Al at the bcc Mo Σ19(116)[1-10] STGB, substituting for Mo, 1.63 solute atoms per nm²; PBEsol + Landauer transport (remark: the same calculation in r2SCAN missed its lab check on pure metals' clean boundaries; may not be converged); increase in resistance-area product over the clean boundary 0.064 fΩ m²; ASR (area-specific resistance) 0.884 fΩ m²; mean probability of electron backscattering at the interface 52.9 %; Landauer conductance per unit area 0.5986 ×10¹⁵ S/m²
oxygen vacancy (V_O) close to the interface between amorphous HfO2 and amorphous InGaZn4O7, 3.1 Å into the amorphous HfO2 from interface 2, at a site bonded to 3 Hf + 1 Zn; hybrid DFT (HSE06) (remark: one site in one model; one charge is only metastable; a nearby site is lower; a lower state of another sort isn't counted; not converged with the cell's size; a lower structure may be missing; this method missed its lab check; includes rebonding); vertical defect level above the valence band edge of amorphous InGaZn4O7, charge state +1 to +2 2.44 eV; relaxation energy after the vertical transition from charge +1 to +2 1.60 eV; 1D configuration coordinate offset ΔQ, charge states +2/+1 21.7 amu^½ Å
reaction Rh(C2H4)2(acac)* + O* → Rh(C2H4)2* + CH3C(O)2CHC(CH3)O* on Rh(111), acac: acetylacetonate; optB88-vdW//rev-vdW-DF2 (remark: the same calculation in rev-vdW-DF2 missed its lab check; only an estimate, as no saddle converged); energy barrier measured from the isolated adsorbed reactants 1.54 eV
an isolated pair of neutral Al and Pt atoms, lowest electronic state found, head-on collision, by centre-of-mass energy; scalar-relativistic MP2 (remark: not checked against measurements); minimum internuclear distance at a collision energy of 300 eV 0.797 Å
indium phosphide (InP) (F-43m), glide on (111) with slip vector 1/6[11-2], in the glide set, under 3% compressive strain along the plane's normal, counting the work against that constant stress; HSE06 on r2SCAN geometries (remark: not checked against measurements); unstable SFE with out-of-plane relaxation only 1229 mJ/m²; generalised stacking fault energy at complete slip, with relaxation restricted to the normal direction 21.4 mJ/m²
[Zn(C2H4NO2)2(H2O)2] dissolved in water, octahedral, singlet, ligand bound by 2 amine N and 2 carboxyl O; ligand, in any protonation state: glycinate; B3LYP-D4/C-PCM with no outer waters; r(O–H) for the most positive H 0.971 Å; vibrational ZPE 492.7 kJ mol⁻¹; ligancy of Zn 6
the gas-phase ligand exchange TiCl4 + Zn(C2H5)2 → Ti(C2H5)Cl3 + Zn(C2H5)Cl; r2SCAN-D4 on a saddle from the learned potential OrbMol-v2 (remark: not checked against measurements; DFT didn't confirm this saddle); saddle-point electronic energy on the singlet PES relative to the reactant asymptote -2.9 kJ mol⁻¹
iridium (111) surface, bare before adsorption, with 7.9 × 10¹⁴ S atoms/cm² adsorbed, 0.76 nm² cell; rev-vdW-DF2//r2SCAN+rVV10 (remark: r2SCAN+rVV10 missed its lab check on level shifts); φ 4.74 eV; work function change relative to the unmodified surface -1.03 eV
SiCl4 adsorbed on bare zinc-blende ZnS(110), coverage 0.82 per nm², reacted: split into SiCl3 (on S and Zn) and Cl (on Zn), 1 Si-Cl bond opened; RPBE-D3//r2SCAN+rVV10 (remark: the same calculation in r2SCAN+rVV10 missed its lab check; other products may be lower); energy change on reactive adsorption of the gas-phase molecule (negative if exothermic) -0.44 eV
(3 NH2 + 1 NH3) per 4 top Al atoms on AlN(0001), reaction N-H* + Mo(MeCp)(CO)2(NO) → N-Mo(CO)2(NO)* + MeCpH (Mo(MeCp)(CO)2(NO) = dicarbonyl(methylcyclopentadienyl)(nitrosyl)molybdenum), 1.00 nm² cell; HSE06-D3(BJ)//r2SCAN+rVV10 (remark: not checked against measurements; the polar slab has an unscreened field); ΔE, separated reactants → separated products 0.01 eV; energy of the separated products relative to the separated reactants, with surface annealing -0.27 eV
ordered Hf0.5Zr0.5O2 (Pc), Ga-for-Hf substitution (Ga_Hf), net spin 2 μB at charge +1 and 1 μB at charge 0, in a metastable form at charge 0; HISS (remark: the same atoms are lower as another defect); mass-weighted lattice relaxation ΔQ between the +1 and 0 charge states 3.62 amu^½ Å; largest atomic displacement between the +1 and 0 charge states 0.24 Å
amorphous HfO2 with 6.7 OH per nm², reaction Hf(NMe2)4 → HfC8H24N4(H)* (in which the surface's O-H bond parts, with what it took from the surface in brackets; Hf(NMe2)4 = tetrakis(dimethylamido)hafnium) at a full inhibitor layer of (diethylamino)trimethylsilane (bound by SiMe3(NEt2) + H* → SiC3H9* + C4H11N; 2.5 per nm²), 1.19 nm² cell; rev-vdW-DF2//r2SCAN+rVV10 (remark: not checked against measurements; a product has no bond to the surface, and might desorb; one patch of a glass that a learned potential made); ΔE_rxn (separated reactants → adsorbed products) -0.60 eV